Simulation summary

At the r2SCAN ΔSCF on r2SCAN+rVV10 geometries level, a Ti atom (in C6H15O3Ti; bonded to 3 O, and to 2 O of the surface) of the adsorbed product of the step O-H* + Ti(OEt)4 → O-Ti(OEt)3* + EtOH on (001)-oriented anatase TiO₂ after surface hydroxylation (4.7 × 10¹⁴ terminal OH groups/cm²) (coverage 0.78 per nm²) (remark: its lab check passed, but had no case like this; the real surface's full reconstruction is left out; the product may have lower forms; less sure for a transition metal in a compound) shows a core-level Ti 2p3/2 binding-energy shift (relative to the substrate's own line) of -0.58 eV, an initial-state part of the Ti 2p3/2 shift (relative to the substrate's own line) of -1.02 eV and a final-state (screening) part of the Ti 2p3/2 shift (relative to the substrate's own line) of 0.44 eV.
At the PBEsol ΔSCF on r2SCAN+rVV10 geometries level, a surface Ti atom (bonded to 5 N, and to Cl of the adsorbate; level with the adsorbate-free surface's top heavy atom; one of 3 alike) beside intact adsorbed WOCl4 on clean TiN(100) (coverage 0.86 per nm²) (remark: its lab check passed, but had no case like this) shows a core-level Ti 2p3/2 binding-energy shift (relative to the substrate's own line) of 0.25 eV.